Computed values

| formula | space group | case | theory | remark | result |
|---|---|---|---|---|---|
| gaseous NbBr4 | - | - | PBE0-D3(BJ) | - | magnitude of the electric dipole moment, μ 0.00 D; HOMO eigenvalue -6.22 eV; calculated HOMO–LUMO separation 2.40 eV; vibrational zero-point energy 9.0 kJ mol⁻¹; S°(298 K) 412 J/(mol K) |
| splitting of chemisorbed SiCl3F into adsorbed SiCl3 and a fluorine adatom on Si-terminated Mo3Si(110) | - | - | optB88-vdW//rev-vdW-DF2 | not checked against measurements | energy of reaction with all species adsorbed separately -0.83 eV |
| Pca2_1 ZrO2 (110) slab in vacuum (8 cation layers) | - | P ∥ c, 3 HCl(ads) per face, 37 Å² cell | one-shot HSE06 on r2SCAN+rVV10 orbitals and geometries | not checked against measurements; sensitive to the arrangement of H; the k-mesh can miss a band edge | IP (average of both sides) 8.86 eV; electron affinity averaged over both surfaces 3.77 eV; calculated band-gap energy (counting any surface states) 5.09 eV |
| non-crystalline Al2O3 with 7.2 surface OH groups per square nanometer | - | reaction O-H* + GaMe3 → O-GaMe2* + CH4 (GaMe3 = trimethylgallium) at a full inhibitor layer of (dimethylamino)trimethylsilane (bound by SiMe3(NMe2) + H* → SiC3H9* + C2H7N; 2.7 per nm²), less one molecule per cell,, slab cell with a surface area of 1.11 nm² | HSE06-D3(BJ)//r2SCAN+rVV10 | not checked against measurements; one patch of a glass that a learned potential made; the slab has a lower form | apparent barrier (transition state vs. separated reactants) -0.81 eV; Ea from the adsorbed state 0.49 eV; increase in TS energy caused by the inhibitor, relative to the uninhibited surface, each at its best site -0.02 eV; reaction energy to the adsorbed products, relative to the separated reactants -2.66 eV; reaction energy from the separated reactants to the separated products -2.38 eV |
| initially bare GaN(10-10) after substitution of 3.0 N per nm², each by 3 Cl | - | A = 0.99 nm² per surface cell | r2SCAN+rVV10 | a rebuilt layer, which a real surface needn't reach | highest occupied state of the slab's upper half relative to the vacuum level -6.27 eV; lowest empty level of the top half of the slab, measured from vacuum -3.75 eV |
| bixbyite In2O3 | - | Cl on the O site, charge state +1 | HSE | - | separation between chlorine and its 4th closest neighboring indium atom 2.64 Å; spring constant along the line from chlorine to the 4th closest indium atom 2.7 eV/Å² |
| densified amorphous SiO2 | - | one Xe atom, at one cell's bottleneck, in a ring of 9 Si and 9 O atoms, centred 1.83 Å from the nearest atom of the undisturbed glass, closest contact Xe to O 2.68 Å | r2SCAN on r2SCAN+rVV10 geometries | not checked against measurements; the glass is a bond-switching model | overall permeation barrier along the optimal minimum-energy path (MEP) through the glass, referenced to the isolated gas species 5.97 eV; diffusion barrier (highest point on the lowest-barrier path through the glass, relative to the lowest-energy site) 4.36 eV |
| antipolar orthorhombic (Pbca) Hf0.5Zr0.5O2 with Mg on 3.12% of the cation sites and compensating vacancies on 1.56% of the O sites | - | clamped to the polar phase's (111) plane at +2% biaxial strain, in its own lowest orientation, one quasi-random Zr16Hf15MgO63 cell | DFT-LDA | not checked against measurements | shortest lattice parameter of the pseudocubic cell 5.023 Å; intermediate pseudocubic lattice constant 5.059 Å; length of the longest pseudocubic cell edge 5.239 Å |
| CH3C(CH3)NC* → CH3C(CH2)NC* + H* on Ni/Si-terminated NiSi(111) | - | - | harmonic transition-state theory on RPBE//rev-vdW-DF2 | - | log10 k_fwd (s⁻¹) at 200 °C -3.2; log10 k_fwd (s⁻¹) at 300 °C -0.5; log10 k_fwd (s⁻¹) at 400 °C 1.4 |
| amorphous Al2O3 film between (111)-oriented platinum electrodes | - | Pt atom (bonded to 12 Pt at 2.71 to 2.83 Å; 4.5 Å into the electrode from the electrode's outer plane) in a stack | LAK ΔSCF on r2SCAN geometries | atoms' shifts narrowly missed their lab check; one small model of the interface | Pt 4f core-level shift relative to the mean binding energy inside the electrode 0.01 eV |
| reaction H2* + Cl* → HCl* + H* on Si-terminated C49-TiSi2(021) (axes a < c < b) | - | - | optB88-vdW//rev-vdW-DF2 | not checked against measurements | energy of reaction with all species adsorbed separately 0.91 eV |
| 4H-SiC | - | F on the C site, quasi-cubic C site, spin moment 0 μB in charge state +1 and 1 μB in charge state 0 | r²SCAN | such energies were too low in their lab check | Franck-Condon photoionization energy for electron release from charge 0 0.96 eV; vertical emission energy for radiative capture of a hole by the defect in charge state 0 1.65 eV |
| amorphous-phase Ta2O5 | - | reaction Ta-O + HF → Ta-F + H-O of one molecule with one Ta-O bond, transition state for attack on a representative 1.84 Å Ta–O bond, attacked Ta coordinated by 6 O, leaving O by 2 Ta at 145° to that bond | r2SCAN+rVV10 | a learned potential made the glass; other bonds change too; the attacked bond doesn't fully break; a higher saddle may lie on the way | ν_imag (rest of the glass frozen) 242 1/cm; interatomic distance from the attacked Ta center to the leaving-group O 1.99 Å; r(Ta_attacked–F_molecule) 2.22 Å; distance of the transferred hydrogen atom from the molecule's fluorine atom 1.24 Å; distance between the leaving-group oxygen and the transferring hydrogen 1.11 Å |
| hexagonal Co | P63/mmc | (0001) cleavage through a layer of substitutional Ge on Co sites, Ge coverage 4.78 atoms nm⁻² or 1 per 4 primitive 1×1 cells, no net cell charge, cleavage through a 1.98 Å interlayer gap | GGA-PBEsol | not checked against measurements | relaxed work of separation W_sep (both surfaces combined) 4.24 J m-2 |
| InN | - | Cl at an interstitial site | r2SCAN with HSE06 band edges + a hydrogenic model with r2SCAN's band mass | an unsure finite-size correction; a lower state may be missing; this method missed its lab check | (1+/0) donor level above the valence band 0.67 eV; (1+/0) donor level below the conduction band 0.01 eV |
| Zn-doped GaAs (F-43m, 6.25% of Ga sites substituted, 1.4×10²¹ cm⁻³) | - | periodic dopants in the neutral charge state, lattice vectors of the r2SCAN-relaxed undoped host, spin-orbit effects omitted | TASK on r2SCAN geometries | not checked against measurements | host-core-aligned shift of the valence band maximum (VBM) with doping 0.149 eV; fraction of spectral weight preserved at the valence band edge 97 %; Zn-projected weight of the valence-band edge 3.2 %; host-core-aligned shift of the conduction band minimum (CBM) with doping 0.151 eV; CBM spectral weight 97 %; Zn contribution to the conduction band minimum 1.3 % |